Formula, Space group, Functional, Average DOS within approximately ±0.4 eV of the Fermi level [states/eV per atom]
Ti2TaAlC2, P6_3mc, HSE06, 0.258